PBEsol gives PbZnSnTe3 (Imm2) (keeping the PbCdSnTe3 lattice) a DOS near EF (about ±0.2 eV) of 0.215 states/eV per atom. r2SCAN predicts that Na2ZnSiS2Se2 (Fmm2) ((010)-plane biaxial strain: +2.4%, cell clamped out of plane) has an E_strained − E_unstrained of 8.572 meV atom⁻¹ and a ⟨σ∥⟩ (tension positive) of 2.226 GPa.